Calculated properties

## BaSrS2O8 (R-3), under an applied pressure of 5 GPa
DFT-HSE06 results
atomic volume: 14 Å^3/atom